DFT results

compound & space group & system & theory & remark & result \\
\hline
aqueous half-reaction [Sn(C2O4)(OH)2(H2O)2] + 2 H⁺ + 2 e⁻ ⇌ [Sn(C2O4)(H2O)2] + 2 H2O & - & ligand, in any protonation state: oxalate & LC-ωPBE-D3(BJ)/SMD//B3LYP-D4 with no outer waters & the same calculation in ωB97M-V/SMD missed its lab check; the method's mean absolute error on like measurements is 0.44 V & standard-state reduction potential referenced to SHE 0.32 V \\
low-density amorphous structure of InGaZnO4 at 5.24 grams per cubic centimetre & - & O atom (bonded to 3 In and 1 Zn; 3.45 Å from the defect) at interstitial H (charge -1; as a hydroxyl; nearest metals Ga at 2.6 Å, In at 2.7 Å, In at 2.7 Å, In at 2.9 Å and Zn at 3.0 Å) & HSE06 on r2SCAN geometries & such values missed their lab check; a learned potential made the glass; metals trap two of the electrons, and in HSE06 such forms are almost never as stable as charge +1; includes a lasting rearrangement of the glass & nuclear quadrupole coupling constant C_Q of ¹⁷O -3.13 MHz \\
solution-phase Si-Si bond oxidation of Si(OH)F2-SiH3 (Si cluster model, oxidizer: H2O2, solvent: water) & - & 1 M etchant, +3 explicit H2O, multi-step oxidation & ωB97M-V/SMD//B3LYP-D4 & this method missed its lab check & gas-phase electronic component of the free-energy barrier at 25 °C 2.8 kJ mol⁻¹; ΔΔG‡_solv (continuum model, 25 °C) 8.8 kJ mol⁻¹; zero-point correction to the Gibbs free energy barrier at 25 °C 6.0 kJ mol⁻¹; thermal enthalpy contribution to the Gibbs free energy of activation at 25 °C -4.7 kJ mol⁻¹; entropic contribution (−TΔS‡) to the Gibbs free energy of activation at 25 °C 62.9 kJ mol⁻¹ \\
trivalent silicon defect bonded to three Si atoms near the interface of ZrO2/SiO2 on Si(001) & - & bottom interface Si(001)/SiO2, no. 4, 0.7 Å on the Si side & DFT-HSE06 & one site in one model; one charge is only metastable; this method failed its lab check & ε_vert(+1→0) − EV(Si) 0.28 eV; lattice relaxation energy following the vertical +1 → 0 transition 0.34 eV; configuration coordinate displacement ΔQ for the +1/0 transition 2.9 amu^½ Å \\
bare Rh(111) surface & - & reaction MoCl5 → MoCl4* + Cl* (dissociative adsorption), A = 0.99 nm² per surface cell & transition-state theory on rev-vdW-DF2//r2SCAN+rVV10 & r2SCAN+rVV10 missed its lab check on barriers; its electronic state is in doubt; r2SCAN+rVV10's magnetism here may be an artefact & log10 of the rate constant in s⁻¹ from the adsorbed state at 100 °C 10.7; log10 of the rate constant in s⁻¹ from the adsorbed state at 200 °C 11.1; log10 of the rate constant in s⁻¹ from the adsorbed state at 300 °C 11.4; log10 of the rate constant in s⁻¹ from the adsorbed state at 400 °C 11.6 \\
one Al atom on free-standing monolayer h-BN with a four-atom hole (one N and its three neighbours) whose 6 rim atoms are replaced by O & - & where it lands & r2SCAN+rVV10 & this method missed its lab check & distance from the sheet's mid-plane 1.98 angstrom \\
short-circuited TiB2(0001)/Al0.67Sc0.33N(0001)/TiB2(0001) capacitor with a wurtzite film and B-terminated electrodes & - & abrupt-interface single-domain slab with 8 cation planes, minority cations forming ordered zigzag chains, film lattice imposed in plane on AlB2-type TiB2 & TASK on r2SCAN+rVV10 geometries & not checked against measurements; the electrode is strained by up to 6.8%; an electrode reconstructed & electric field in the film perpendicular to the interfaces (positive in the polarisation direction) 9.3 MV/cm \\
CFCOH* → CFCO* + H* on Cu(111) & - & - & r2SCAN+rVV10//rev-vdW-DF2 & not checked against measurements & energy change of the surface reaction, each species adsorbed on its own 0.35 eV \\
one Y atom on suspended single-layer 1H-NbS2 with two vertically aligned S vacancies, one per face & - & - & RPBE on rev-vdW-DF2 geometries & the same calculation in r2SCAN+rVV10 missed its lab check; a lower state that displaces an atom of the sheet isn't counted & binding energy at the most stable site, relative to the free atom (positive = bound) 5.88 eV; most favourable site energy, adatom on the perfect sheet taken as zero 0.53 eV \\
polar orthorhombic (Pca21) HfO2 with In on 6.25% of the cation sites and compensating vacancies on 1.56% of the O sites & - & coherently strained (111) film, +2% biaxial, disorder represented by one Hf30In2O63 quasirandom cell, single ferroelectric domain, 1-axis long, 3-axis parallel to the fluorite-referenced polarization & DFT-PBEsol & not checked against measurements & stiffness tensor element c44 78 GPa; stiffness tensor element c55 63 GPa; stiffness tensor element c66 101 GPa \\
AlN (wurtzite), Dy content 8.33% of cation sites & - & cell and ions relaxed to zero stress, single Al44Dy4N48 SQS cell & DFT-r2SCAN & the same calculation in r2SCAN+rVV10 missed its lab check & electromechanical coupling coefficient k_t² 7.9 % \\
Ir(hfac) adsorbed on Ir(211) & - & hfac: hexafluoroacetylacetonate & RPBE//rev-vdW-DF2 & the same calculation in rev-vdW-DF2 missed its lab check & formation energy relative to Ir(s), H2O(g), CH4(g), HF(g) and H2(g) 11.24 eV \\
TiN(111) + 1 ML O (next-layer N sites) + 1/3 ML H (on O) & - & TiCl4 adsorbed, A = 0.93 nm² per cell & optB88-vdW//r2SCAN+rVV10 & not checked against measurements & adsorption energy for molecular (undissociated) adsorption, negative if favourable -0.91 eV \\
2H-MoS2 & - & Ru_i & r2SCAN+rVV10 & - & nearest-neighbour Ru–S distance, charge state +2 2.38 angstrom \\
Ta2N & #162 & Ru_i & DFT-r2SCAN & - & Ru Bader charge -1.21 e; local magnetic moment on Ru 0.0 Bohr magnetons; defect relaxation volume 16.6 Å³; minimum Ru-Ta distance 2.39 angstrom; minimum Ru-N distance 2.57 angstrom \\
Si segregant at the N-terminated Rh(111)/WC-type TaN(0001) coincidence interface & - & solute occupying the most open Rh site, one per 1.00 nm², surface cells matched 16:13, rotated by 13.9°, TaN strained 1.5% and 1.5% & DFT-r2SCAN & not checked against measurements; an idealized interface, with no sites tried inside the TaN & solute binding energy relative to a substitutional site in bulk Rh, negative if bound -0.12 eV \\
amorphous TiO2 with 4.1 OH per nm² & - & reaction [C4H9O3P]H* + MoCl5 → [C4H9O3P]MoCl4* + HCl at a full inhibitor layer of butylphosphonic acid (bound by BuPO3H2 + OH* → PC4H10O3* + H2O; 3.4 per nm²), less one molecule per cell,, 1.46 nm² cell & rev-vdW-DF2//r2SCAN+rVV10 & not checked against measurements; one patch of a glass that a learned potential made; the reference layer relaxed to a lower form & energy of the separated products relative to the separated reactants -0.25 eV \\
free pair of neutral lithium and zinc atoms & - & lowest state found, referenced to the free atoms & scalar-relativistic r2SCAN & not checked against measurements & interaction energy ΔE_int at 0.07 Å 10996.1 eV; interaction energy ΔE_int at 0.1 Å 6443.1 eV; interaction energy ΔE_int at 0.125 Å 4499.4 eV; interaction energy ΔE_int at 0.15 Å 3283.9 eV; interaction energy ΔE_int at 0.2 Å 1883.6 eV; interaction energy ΔE_int at 0.25 Å 1155.1 eV \\
Ga-Zn-O in the amorphous phase (Ga:Zn at. ratio 5:1) & - & Ga atom (bonded to 4 O at 1.82 to 1.97 Å), defect-free quenched configuration #1 & DFT-r2SCAN & such values missed their lab check; a learned potential made the glass & nuclear quadrupole coupling constant C_Q of ⁷¹Ga 21.2 MHz; EFG asymmetry parameter η 0.88 \\
aqueous cleavage of the Al-O bond of [Al(OH)(H2O)4-OH2]²⁺ by water & - & model with 3 extra explicit waters, water-for-water substitution in pure water & ωB97M-V/SMD//B3LYP-D4 & this method missed its lab check; continuum solvation is poor at so high a charge & electronic energy of the pre-reaction complex with respect to the separated reactants -80.5 kJ mol⁻¹; relative electronic energy of the Al–O cleavage transition state (separated reactants as zero) -38.9 kJ mol⁻¹; relative electronic energy of the product complex (separated reactants set to zero) -81.8 kJ mol⁻¹ \\
Pca2_1 Hf0.5Zr0.5O2 (100) slab in vacuum (6 cation layers) & - & both faces modified, each with 1 × (2 Cl replacing one O) per 26 Å² cell, Hf and Zr occupying alternate planes, polar along c & r2SCAN+rVV10 & not checked against measurements & d_1,2 (cation layers numbered from the P+ surface) 2.577 angstrom; d_2,3 (cation layers numbered from the P+ surface) 2.620 angstrom; d_3,4 (cation layers numbered from the P+ surface) 2.618 angstrom; d_4,5 (cation layers numbered from the P+ surface) 2.621 angstrom; d_5,6 (cation layers numbered from the P+ surface) 2.589 angstrom \\
Cu_2 supported on single-layer h-BN & - & energetically best mounded or standing shape & r2SCAN+rVV10 & - & shortest intracluster Cu–Cu distance 2.19 angstrom; shortest interatomic distance to N in the surface 2.02 angstrom; Bader net charge on the supported cluster (positive = electron-deficient) 0.00 e; net spin magnetization of the cluster by Hirshfeld partitioning 0.0 Bohr magnetons; adhesion energy of the cluster to the support, without cluster relaxation energy (positive = attractive) 1.05 eV \\
the gas-phase ligand exchange MoF6 + Al(N(CH3)2)3 → Mo(N(CH3)2)F5 + Al(N(CH3)2)2F & - & - & PW6B95-D3(BJ)//ωB97X-D3(BJ) & not checked against measurements & H(TS) − ΣH(isolated starting reactants) at 298 K for step 2 of 2 on the singlet path -130.4 kJ mol⁻¹ \\
the aqueous cleavage of the Ge-O bond of GeF3-OGe(OH)3 (a cluster model of GeO2) by F⁻ & - & 3 further explicit waters, etchant at 1 mol/L, associative path & PBE0-D3(BJ)/SMD//B3LYP-D4 & this method missed its lab check & Gibbs free energy of the fourth transition state (Ge-O bond cleavage) relative to the separated reactants at 25 °C -46.1 kJ mol⁻¹; ΔGPC relative to isolated reactants (T = 25 °C) -71.4 kJ mol⁻¹ \\